Calculated properties

yttrium silicide (YSi) [Pnma, #62] was studied in r2SCAN meta-GGA, where its volume equals 21.7 Å³/atom.

Within r2SCAN+rVV10, GdAt3 [R-3] is found to have a largest spin moment within a sphere of 7.03 μB.

C₆H₄CuN₆O₂ [P2₁/m, #11] was studied in r2SCAN+rVV10, where its elastic constant (C11) equals 65.4 GPa, its elastic constant (C12) equals 18.8 GPa, its elastic constant (C13) equals 11.8 GPa, its elastic constant (C22) equals 101 GPa, its elastic constant (C23) equals 1.3 GPa and its elastic constant (C33) equals 32.4 GPa.

Within r2SCAN+rVV10, CaY2Se4 [Imma] is found to have a formation energy of -2.22 eV/atom.